With isotropic Eliashberg theory in r2SCAN, we obtain for Sc2Ni2Zn (Immm) a superconducting temperature by isotropic Eliashberg theory in r2SCAN, with any correction for spin-orbit coupling of 0.0 K. With isotropic Eliashberg theory in r2SCAN, we obtain for TiNb2C3 (C2/m) a superconducting temperature by isotropic Eliashberg theory in r2SCAN, with any correction for spin-orbit coupling of 8.1 K. With isotropic Eliashberg theory in r2SCAN, we obtain for Sc2MgO (P63/mmc) (spin-orbit: if heavy) a superconducting temperature by isotropic Eliashberg theory in r2SCAN, with any correction for spin-orbit coupling of 0.0 K. Calculations on Ti6CO2 (P-31m) with isotropic Eliashberg theory in r2SCAN yield a superconducting temperature by isotropic Eliashberg theory in r2SCAN, with any correction for spin-orbit coupling of 14.6 K. With isotropic Eliashberg theory in r2SCAN, we obtain for Sr2CaRh (Pnma) (spin-orbit: if heavy) a superconducting temperature by isotropic Eliashberg theory in r2SCAN, with any correction for spin-orbit coupling of 0.0 K. Calculations on Mg2ZrIn3 (P4/mmm) (spin-orbit: if heavy) with isotropic Eliashberg theory in r2SCAN yield a superconducting temperature by isotropic Eliashberg theory in r2SCAN, with any correction for spin-orbit coupling of 2.1 K. With isotropic Eliashberg theory in r2SCAN, we obtain for ZrTiN2 (R-3m) a superconducting temperature by isotropic Eliashberg theory in r2SCAN, with any correction for spin-orbit coupling of 13.0 K. Calculations on rhodium (spin-orbit: if heavy) with isotropic Eliashberg theory in r2SCAN yield a superconducting temperature by isotropic Eliashberg theory in r2SCAN, with any correction for spin-orbit coupling of 0.5 K. Calculations on CaRhAl (Pnma) (spin-orbit: if heavy) with isotropic Eliashberg theory in r2SCAN yield a superconducting temperature by isotropic Eliashberg theory in r2SCAN, with any correction for spin-orbit coupling of 0.1 K. Calculations on Rh3Cu (I4/mmm) with isotropic Eliashberg theory in r2SCAN yield a superconducting temperature by isotropic Eliashberg theory in r2SCAN, with any correction for spin-orbit coupling of 0.1 K. With isotropic Eliashberg theory in r2SCAN, we obtain for Zr4BN3 (Pm-3m) a superconducting temperature by isotropic Eliashberg theory in r2SCAN, with any correction for spin-orbit coupling of 4.9 K. Calculations on Ti3GeN (Cmcm) with isotropic Eliashberg theory in r2SCAN yield a superconducting temperature by isotropic Eliashberg theory in r2SCAN, with any correction for spin-orbit coupling of 0.0 K. With isotropic Eliashberg theory in r2SCAN, we obtain for Ti3AlC4 (Pm-3m) a superconducting temperature by isotropic Eliashberg theory in r2SCAN, with any correction for spin-orbit coupling of 1.1 K. With isotropic Eliashberg theory in r2SCAN, we obtain for Sc3As2S (Immm) a superconducting temperature by isotropic Eliashberg theory in r2SCAN, with any correction for spin-orbit coupling of 0.0 K. Calculations on ZrPd2Cu (Pmmn) (spin-orbit: if heavy) with isotropic Eliashberg theory in r2SCAN yield a superconducting temperature by isotropic Eliashberg theory in r2SCAN, with any correction for spin-orbit coupling of 0.0 K. Calculations on Cu7Ag (Pmmm) with isotropic Eliashberg theory in r2SCAN yield a superconducting temperature by isotropic Eliashberg theory in r2SCAN, with any correction for spin-orbit coupling of 0.0 K.